## RhF4* → RhF3* + F* on Al/Rh-terminated RhAl(110)
rev-vdW-DF2 results
remark: further bonds break past the saddle
d(Rh–F) at the transition state for the bond being cleaved: 3.02 Å
ν‡ (magnitude of the imaginary frequency, fixed slab): 80 cm^-1
q_Bader(ads) at the TS: -2.70 e
E_ZPE(TS) − E_ZPE(IS): -0.04 eV

## RhF2* + H* → RhF* + HF* on Rh(111)
rev-vdW-DF2 results
remark: the saddle is only one stage's, and another may be higher; DFT didn't follow the whole path
d(Rh–F) at the transition state for the bond being cleaved: 2.06 Å
F-H bond length in the transition state (forming bond): 1.26 Å
ν‡ (magnitude of the imaginary frequency, fixed slab): 882 cm^-1
q_Bader(ads) at the TS: -0.38 e
E_ZPE(TS) − E_ZPE(IS): -0.09 eV